HSE06 on r2SCAN geometries run on a-InGaZnO4 (cooling rate 270 K/ps), In atom (bonded to 5 O; to 6 O without the defect; 2.54 Å from the defect) at an O vacancy holding one H (charge +1; as H on metal; the missing O was bonded to 2 In and 2 Ga; nearest metals Ga at 1.8 Å, In at 2.1 Å, Ga at 2.3 Å, In at 2.5 Å and In at 3.6 Å) (remark: such values missed their lab check, which had only other elements; a learned potential made the glass) finished: ¹¹⁵In NMR quadrupolar coupling parameter C_Q = -195 MHz